MnFePt2 (Pmmm), +1.6% uniaxial strain along [010], other dimensions held
functional: MACE-MPA-0 (machine-learned potential)
strain-induced change in total energy: 1.869 meV/atom
longitudinal stress in uniaxial tension (+) or compression (−): 2.540 GPa

PtCu2 (P-3m1), +1.5% biaxial strain in the (0001) plane
functional: EAM (force field)
strain-induced change in total energy: 4.593 meV/atom
⟨σ_∥⟩ (tension positive): 3.832 GPa

RbO3Cl (R3m), -0.8% uniaxial strain along [1-100]
functional: PBE
strain-induced change in total energy: 0.063 meV/atom
longitudinal stress in uniaxial tension (+) or compression (−): -0.149 GPa

ordered W0.5Mo0.5O3 (P21), +3% uniaxial strain along [100]
functional: PBEsol
strain-induced change in total energy: 3.691 meV/atom
longitudinal stress in uniaxial tension (+) or compression (−): 2.836 GPa

NaSr2LaTi4O12 (P-42m), +0.8% biaxial strain in the (001) plane
functional: revPBE+U
strain-induced change in total energy: 1.335 meV/atom
⟨σ_∥⟩ (tension positive): 2.182 GPa

clinoenstatite (MgSiO3) (P21/c), +3.6% uniaxial strain along [100]
functional: rigid-ion Morse (force field)
strain-induced change in total energy: 7.195 meV/atom
longitudinal stress in uniaxial tension (+) or compression (−): 6.037 GPa

Mg3Cd4SeTe6 (Cm), +2% biaxial strain in the (001) plane, other dimensions held
functional: PBEsol
remark: doubtful
strain-induced change in total energy: 6.526 meV/atom

FeCo2NiB4 (Pm), +2% uniaxial strain along [010]
functional: PBEsol
strain-induced change in total energy: 2.815 meV/atom
longitudinal stress in uniaxial tension (+) or compression (−): 6.583 GPa